When a Ga atom (with a share of the trapped electrons; neighbours O at 1.88, 1.90, 1.98 and 2.01 Å; nearest metal In at 2.62 Å; 4.37 Å from the defect) at interstitial H (charge -1; as a hydroxyl; nearest metals Ga at 2.2 Å, In at 2.5 Å, Zn at 2.6 Å, Ga at 2.7 Å and Ga at 2.8 Å) in amorphous InGaZnO4 (cooled at 3 K/ps) is calculated with r2SCAN (remark: not checked against measurements; a learned potential made the glass; it may ionize in a larger cell; metals trap two of the electrons, and in HSE06 such forms are almost never as stable as charge +1; includes a lasting rearrangement of the glass; without the cell's charged background, about 0.2 eV higher per unit of positive charge; with the core hole its sign may differ), the initial-state Ga 1s binding-energy shift (relative to its element's mean in the defect-free film) is 0.27 eV and the initial-state Ga 1s binding-energy shift (relative to the same atom without the defect) is -0.05 eV.